Simulation summary

Task: estimate the r²SCAN result for O on P's site in zinc-blende BP (F-43m) (neutral, 1 unpaired electron).
Answer: d_O–B (3 nearest B) 1.64 Å, stretching force constant between oxygen and each of its 3 nearest boron atoms 1.5 eV/Å², separation between oxygen and its 4th closest neighboring boron atom 2.69 Å and spring constant along the line from oxygen to the 4th closest boron atom 0.8 eV/Å²